r2SCAN meta-GGA gives the Σ33 (441)[1-10] symmetric tilt grain boundary in rock-salt MgO (remark: not checked against measurements) a work of separation into two free surfaces of 2.03 J m-2.
r2SCAN meta-GGA gives a Ge–C defect pair (Ge_{Si}–C_{Si}) in beta-Si₃N₄ (charge -2) a Si Bader charge (one atom, 3.8 Å from the defect center) of 3.10 e, a Si Bader charge (one atom, 3.9 Å from the defect center) of 3.10 e, a N Bader charge (one atom, 4.1 Å from the defect center) of -2.33 e and a N Bader charge (one atom, 5.0 Å from the defect center) of -2.31 e.
transition-state theory on ωB97M-V//r2SCAN+rVV10 predicts that the reaction SiCl4(g) → SiCl3* + Cl* (dissociative adsorption; SiCl3 goes to the Ge atom and Cl to the Si atom) at the two atoms of one dimer (bare Si and bare Ge) on hydrogen-passivated (2×1) reconstruction of the silicon (001) surface, outside the reaction site (2.36 nm² cell) (remark: r2SCAN+rVV10 missed its lab check on barriers) has a base-10 logarithm of the per-site rate (s⁻¹, per free site) of barrier crossing from the gas at 1 Torr and 400 °C of 1.7, a base-10 logarithm of the per-site rate (s⁻¹, per free site) of barrier crossing from the gas at 1 Torr and 600 °C of 1.7, a base-10 logarithm of the per-site rate (s⁻¹, per free site) of barrier crossing from the gas at 1 Torr and 800 °C of 1.8, a base-10 logarithm of the per-site rate (s⁻¹, per free site) of barrier crossing from the gas at 1 Torr and 1000 °C of 1.8, a log10 k_ads→TS (k in s⁻¹) at 400 °C of 8.9 and a log10 k_ads→TS (k in s⁻¹) at 600 °C of 9.6.
HSE06 hybrid DFT gives V_O near the a-Al₂O₃/a-InGa₃Zn₂O₈ interface (1.2 Å into the amorphous Al2O3 from interface 2, at a site bonded to 3 Al) (remark: one site in one model; one charge is only metastable; a nearby site is lower; a lower state of another sort isn't counted; not converged with the cell's size; a lower structure may be missing; this method missed its lab check; includes rebonding) a mass-weighted structural difference between the equilibrium geometries in charge states +2 and 0 of 14.6 amu^½ Å.